Computed values

triclinic Mg6InBi5(010) surface (space group P-1), film thickness 19.6 Å
functional: HSE06
remark: doubtful: it includes the strain energy of another functional's geometry
surface formation energy: 0.38 J m-2

Lu2Si2O7 (space group P21/m), P substituting for O (site 5 of 5), 1 in 28
functional: HSE06
energy of substitution: 7.68 eV

Pd5Sn (space group Cmme), (110) surface, 4.5 Å film
functional: r2SCAN
work function Φ: 5.01 eV

Ba2Au3Ge (space group Pmm2), neutral Ge-on-Au antisite (next to 1 Au and 2 Ge), 24-atom cell, from the pure elements
functional: r²SCAN+D3(BJ)
formation enthalpy: 0.22 eV